DFT results

* amorphous SiO₂ with 4.1 OH/nm², reaction O-H* + Hf(MeCp)2Me2 → O-Hf(MeCp)2Me* + CH4 (Hf(MeCp)2Me2 = dimethylbis(methylcyclopentadienyl)hafnium) at a full inhibitor layer of bis(dimethylamino)dimethylsilane (bound by SiMe2(NMe2)2 + H* → SiC4H12N* + C2H7N; 2.1 per nm²), less one molecule per cell,, 1.45 nm² of surface per supercell: HSE06-D3(BJ)//r2SCAN+rVV10 (remark: not checked against measurements; one patch of a glass that a learned potential made; the reference layer relaxed to a lower form; the slab has a lower form) transition-state energy (relative to the separated reactants) -0.10 eV, activation barrier (from the adsorbed state) 0.92 eV, shift of the transition-state energy by the inhibitor (inhibited less uninhibited surface, each at its best site) 0.48 eV, reaction energy (from the separated reactants to the adsorbed products) -2.08 eV, reaction energy (from the separated reactants to the separated products) -2.20 eV